CsHgPd2F8 in P-1
functional: HSE
calculated minimum direct energy gap: 0.79 eV

tetragonal Ge2 In1 La5 in I4/mcm
functional: r²SCAN
net magnetization: 0.23 μB per atom